{"formula": "TS of the protolysis Sn(CH3)4(g) + HI(g) → Sn(CH3)3I(g) + CH4(g)", "case": "singlet pathway", "xc": "ωB97X-D3(BJ)", "r(Sn–C) for the bond being broken [Å]": 2.29, "MBO(Sn–C) for the breaking bond": 0.68, "r(H–I) for the bond being broken [Å]": 1.92, "MBO(H–I) for the breaking bond": 0.56, "r_Sn–I (forming bond) [Å]": 3.47, "Mayer bond order (MBO) of the Sn–I bond being formed": 0.18}
{"formula": "precursor complex in the gas-phase ligand metathesis of SnH(CH3)3 with AlH3 giving SnH2(CH3)2 and AlH2(CH3)", "case": "2S+1 = 1", "xc": "ωB97X-D3(BJ)", "length of the Sn–C bond that is cleaved in the reaction [Å]": 2.12, "Mayer bond order of the Sn–C bond broken in the reaction": 1.08, "length of the Al–H bond that is cleaved in the reaction [Å]": 1.60, "Mayer bond order of the Al–H bond broken in the reaction": 0.89, "tin–hydrogen distance for the bond that the reaction forms [Å]": 2.94, "MBO of the Sn–H bond that forms in the reaction": 0.05}